With r²SCAN ΔSCF on r²SCAN+rVV10 geometries, we obtain for an O atom (in C6H19N3OTa; bonded to H and Ta, and to 2 La of the surface; donating an H bond to O) of the adsorbed product of the step O-Ta(NMe2)4* + H2O → O-Ta(NMe2)3(OH)* + HNMe2 (earlier: Ta(NMe2)5 binds at O-H and loses NMe2 as HNMe2) on hydroxylated h-La₂O₃(0001) with 10.0 OH nm⁻² (adsorption density 0.83 nm⁻²) (remark: its lab check passed, but had no case like this; one of several forms of this termination; the surface is metastable, as it has a lower form; the substrate's O line converged slowly; the product may have lower forms; a little less sure, as it converged slowly) an O 1s chemical shift referenced to the substrate's own O 1s line of 2.58 eV and a relaxation contribution to the O 1s chemical shift with respect to the substrate peak of 1.10 eV. With HSE06, we obtain for O-site N near the a-HfO₂/a-In₃GaZn₂O₈ interface (at a depth of 6.4 Å in amorphous In₃GaZn₂O₈ from interface 1, with 1 Ga, 2 In and 1 Zn nearest neighbors) (remark: one site in one model; its depth differs with its charge) a total spin magnetisation in charge state +5 of 0.00 μ_B, a d_min of the N atom (bond to O, q = +5) of 1.210 Å and an intrinsic atomic orbital charge, N atom, q = +5 of 0.30 e. Calculations on a single Co atom adsorbed on a pseudomorphic Ni bilayer on Ru(0001) with r²SCAN+rVV10 (remark: this method missed its lab check on metal adatoms; a lower site may have been missed; it's partly embedded in the top layer; the added element's arrangement is assumed) yield an atomic adsorption energy with respect to the isolated atom (negative means binding) of -4.138 eV. With HSE06, we obtain for oxygen interstitial near the heterointerface of an amorphous Al₂O₃ film on amorphous InGaZn₄O₇ (z = 6.4 Å into a-InGaZn₄O₇ (z = 0 at interface 2), nearest bonded atoms 3 In at q = 0 and 3 In at q = -2) (remark: one site in one model; a metastable level; the glass itself may hold the carrier; the defect moves or rebonds away from this site; its depth differs with its charge; this method missed its lab check) a 0/-1 CTL referenced to the VBM of amorphous InGaZn₄O₇ of 2.26 eV, an E_CBM(a-InGaZn₄O₇) − ε(0/-1) of 0.22 eV, a 0/-1 CTL referenced to the VBM of amorphous Al₂O₃ of 2.43 eV and an E_CBM(a-Al₂O₃) − ε(0/-1) of 3.01 eV.